DFT results

OsFeNi6 (space group C2/m)
functional: PBE
distance from osmium to the closest atom in its first coordination shell: 2.515 angstrom
distance from osmium to the furthest atom in its first coordination sphere: 2.540 angstrom